First-principles data

Formula & Space group & Theory & Formation energy from the elements [eV/atom] \\
\hline
elpasolite Cs$_2$KCuF$_6$ & - & r²SCAN+rVV10 & -2.65 \\
Na2ZnS2 & Ibam & DFT-PBE & -0.99 \\